DFT results

Formula  Symmetry  Case  Method  Remark  Result
TiGeO4  I-4m2  -  hybrid DFT (HSE06)  -  calculated E_gap 3.96 eV
tetragonal LiYF₄  -  (001) slab, slab thickness = 10.7 Å  hybrid DFT (HSE06)  -  mean nearest-neighbour distance 1.962 Å; distance between the top and bottom atomic planes of the slab 9.889 Å; closest atom–atom distance 1.892 Å
Pb₂CdSnSe₄  R3m  -  PET-OMAD-S (machine-learned potential)  without LO-TO splitting  top zone-centre optical mode 152 cm⁻¹
W₂OF₈  C2/m  -  hybrid DFT (HSE06)  -  calculated width of the largest electronic gap close to E_F 5.069 eV; calculated occupied-unoccupied gap 1.066 eV